* SrSnS2F (P4/nmm, tetragonal), neutral S-on-Sn antisite, 40-atom cell, from the pure elements: PBEsol+D3(BJ) (remark: doubtful: it includes the strain energy of another functional's geometry) formation energy 1.77 eV
* WOI3 (P42/mnm, tetragonal), neutral Cu interstitial, 40-atom cell, from the pure elements: r2SCAN (remark: doubtful: it includes the strain energy of another functional's geometry) formation energy -1.09 eV
* Ti2FeRh2CuAl2 (P-4m2, tetragonal), neutral Ti-on-Fe antisite, 32-atom cell, from the pure elements: PBEsol formation energy 0.48 eV
* VWN2 (P3m1), neutral W vacancy (site 1 of 3), 48-atom cell, from the pure elements: r²SCAN+D3(BJ) formation energy 1.01 eV
* Sr2Pt3AuSi4 (P-4m2, tetragonal), neutral Au vacancy, 40-atom cell, from the pure elements: PET-OMat-S (machine-learned potential) formation energy 1.03 eV
* Nb2CrMn (P4/mmm, tetragonal), neutral Mn vacancy, 32-atom cell, from the pure elements: SCAN+rVV10 (remark: doubtful: it includes the strain energy of another functional's geometry) formation energy 2.18 eV
* MgZn5S5Se (P3m1, trigonal), neutral Zn-on-Mg antisite, 48-atom cell, from the pure elements: HSE06 formation energy 1.16 eV
* TaIr2Ga (P4/mmm, tetragonal), neutral Ta vacancy, 32-atom cell, from the pure elements: TM (remark: doubtful: it includes the strain energy of another functional's geometry) formation energy 3.92 eV